Formula; Functional; Remark; Segregation energy referenced to the identical defect in bulk Al3Sc (negative values favor segregation) [eV]
diffusion of the pair of substitutional Cl and a vacancy on Al sites along the Σ11 (113)[1-10] symmetric tilt grain boundary in L12 Al3Sc; GGA-PBEsol; not checked against measurements; -0.89